formula & space group & case & method & remark & migration barrier (within the (0 0 1) plane) [eV] & upper bound on the migration barrier (in all three dimensions) [eV] \\
\hline
GaN & P63mc & Hf migration by the interstitial mechanism, wurtzite, charge +2 & r²SCAN & In r2SCAN a form with the displaced host atom further from the guest, or the host further rearranged, lies up to 0.1 eV below the lowest compact form & 1.91 & 2.07 \\